Q: What does SevenNet-l3i5 (machine-learned potential) give for Ca2ZrSnO6 [P4/mmm, no. 123]?
A: The K0 is 153 GPa.

Task: estimate the PBEsol result for Ga2AlAs3 [Imm2, no. 44].
Answer: calculated band gap 0.9 eV

Q: What does PBEsol give for Cs2Pb2Cl3IBr2 [Pmm2, no. 25] (+2% equibiaxial strain in (001), other strain components zero)?
A: The mean nearest-neighbour (NN) spacing is 3.091 Å, the minimum distance from Pb to its nearest neighbors is 2.801 Å and the d_max from Pb to its first coordination shell is 3.123 Å.

Task: estimate the PET-MAD-S 1.6 (machine-learned potential) result for Ga3AlAs2Bi2 [Pm, no. 6] ((001)-plane biaxial strain: -2%).
Answer: cell volume per atom 26 A^3/atom